| Compound | Case | Theory | Remark | Quadrupole coupling C_Q of ¹⁷O [MHz] |
|---|---|---|---|---|
| amorphous In-Ga-Zn oxide (In:Ga:Zn = 1:2:1) | O atom (bonded to 1 In, 2 Ga and 1 Zn; 3.01 Å from the defect) at an O vacancy (charge +2; the missing O was bonded to 1 In, 1 Ga and 1 Zn; nearest metals Ga at 1.9 Å, Zn at 2.1 Å, In at 3.0 Å, In at 3.1 Å and In at 3.4 Å) | HSE06 on r²SCAN geometries | such values missed their lab check; a learned potential made the glass; the structure isn't a minimum in HSE06; includes a lasting rearrangement of the glass; the sign means little, as η is near 1 | -2.96 |